Computed values

Formula & Space group & System & Method & Remark & Result \\
\hline
bulk ZnCl2 & Pna21 & etch reaction ZnCl2(s) + Htfac(g) → ZnCl(tfac)(g) + HCl(g) (tfac = trifluoroacetylacetonate) & RPBE//r²SCAN+rVV10 & only r2SCAN+rVV10 has a lab check's verdict & overall reaction energy per atom removed 0.81 eV \\
one Cl atom on suspended single-layer hexagonal BN containing a one-ring (six-atom) vacancy with 6 edge atoms each passivated by a single H & - & at the TS for diffusion through the layer & HSE06-D3(BJ) on r²SCAN+rVV10 geometries & - & net spin moment 1 μB; calculated gap between the filled and empty levels at Γ (in a periodic sheet of 72 atoms) 1.92 eV \\
HfO$_{2}$($\bar{1}$11) (monoclinic, hydroxylated, 2.3 terminal OH nm⁻² + 2.3 bridging OH nm⁻²) & - & N atom (bonded to 2 C and Mo, and to Hf of the surface; one of 2 alike) of intact adsorbed Mo(NtBu)2(NMe2)2, adsorbate coverage of 0.57 per nm² & r²SCAN ΔSCF on r²SCAN+rVV10 geometries & its lab check passed, but had no case like this & core-level N 1s binding energy (from the vacuum level of the adsorbate-free surface, calibrated to one measured line) 402.79 eV \\
PZT 50/50 (Pb$_{2}$ZrTiO$_{6}$) & R3m, no. 160 & point defect Fe$_{\mathrm{Ti}}$ & r²SCAN with HSE06 band edges & this method missed its lab check on levels & zero phonon line (electron capture at charge +1) 2.88 eV; relaxation energy (electron capture at charge +1) 1.02 eV; mean phonon energy (electron capture at charge +1) 73 meV; classical barrier to nonradiative capture (electron capture at charge +1) 0.85 eV; emission width at 300 K (electron capture at charge +1) 0.68 eV \\